Calculated properties

r²SCAN on PBEsol geometries predicts that amorphous Al8Mo3 (melt-quenched) (remark: a learned potential made the glass) has an approx. PDOS_Al(E_F)/ΣPDOS(E_F) of 14 % and an approx. PDOS_Mo(E_F)/ΣPDOS(E_F) of 86 %.
r²SCAN on PBEsol geometries gives oxygen atoms inserted at random interstitial positions in IrSi (iridium monosilicide) (space group Pnma, orthorhombic) (3.0 defects per 100 lattice sites) a rough proportion of the projected density of states (PDOS) at the Fermi energy due to silicon of 10 %, a rough proportion of the projected density of states (PDOS) at the Fermi energy due to iridium of 87 % and a rough proportion of the projected density of states (PDOS) at the Fermi energy due to oxygen of 3 %.
r²SCAN on PBEsol geometries predicts that a random distribution of Cl on the N sublattice of Ta2N (ditantalum nitride) (space group P-3m1, trigonal) (12.1 defects per 100 lattice sites, i.e. 36% of the N sublattice) (remark: the lattice partly rebuilt itself on relaxing; a cell changed shape, which a film might not allow; not fully relaxed) has a rough proportion of the projected density of states (PDOS) at the Fermi energy due to tantalum of 95 %, a rough proportion of the projected density of states (PDOS) at the Fermi energy due to nitrogen of 3 % and a rough proportion of the projected density of states (PDOS) at the Fermi energy due to chlorine of 2 %.
r²SCAN on PBEsol geometries predicts that a random distribution of P on the Si sublattice of TiSi2 (titanium disilicide) (space group Fddd, orthorhombic) (11.9 defects per 100 lattice sites, i.e. 18% of the Si sublattice) has a rough proportion of the projected density of states (PDOS) at the Fermi energy due to titanium of 80 %, a rough proportion of the projected density of states (PDOS) at the Fermi energy due to silicon of 16 % and a rough proportion of the projected density of states (PDOS) at the Fermi energy due to phosphorus of 4 %.